DFT results

Q: What does HSE06 hybrid DFT give for Zn substituting for Ga in AgGaO2 (Pna21) (1 in 8)?
A: The calculated widest gap in the density of states around EF is 1.195 eV, the calculated E_LUMO − E_HOMO is 0.055 eV, the total spin moment ms of the cell is 1 μB and the largest single-site spin moment (m_max) is 0.294 μB.
In the lab, undoped AgGaO2 (β, cristobalite structure, Pna21) shows a band gap of 2.18 eV.

Task: estimate the DD-r²SCANH result for I-site Se (SeI) in H6AlO4I (C2/c) (1-in-4 replacement) (remark: doubtful).
Answer: calculated widest gap in the density of states around EF 3.973 eV

Task: estimate the DFT (PBEsol) result for Be2CdSe3 (Fdd2).
Answer: calculated widest gap in the density of states around EF 2.323 eV and calculated E_LUMO − E_HOMO 2.323 eV

Task: estimate the HSE06 hybrid DFT result for Te-site Se (SeTe) (next to 2 Be and 2 Zn) in BeZn3Te4 (P-4m2) (1-in-16 replacement).
Answer: calculated widest gap in the density of states around EF 2.503 eV and calculated E_LUMO − E_HOMO 2.503 eV

Task: estimate the B3LYP result for HgZn3Se2Te2 (P3m1).
Answer: calculated widest gap in the density of states around EF 0.656 eV and calculated E_LUMO − E_HOMO 0.656 eV

Q: What does HSE06 hybrid DFT give for Ga-site Zn (ZnGa) (site 2 of 2) in In2Ga2S3Se3 (R3) (25% Zn-doped)?
A: The calculated widest gap in the density of states around EF is 0.224 eV and the calculated E_LUMO − E_HOMO is 0.000 eV.

Task: estimate the r2SCAN meta-GGA result for MgCdZn8Te10 (P1).
Answer: calculated widest gap in the density of states around EF 1.677 eV and calculated E_LUMO − E_HOMO 1.677 eV

Task: estimate the HSE06 hybrid DFT result for AgInGeS4 (I-4).
Answer: calculated widest gap in the density of states around EF 2.712 eV and calculated E_LUMO − E_HOMO 2.712 eV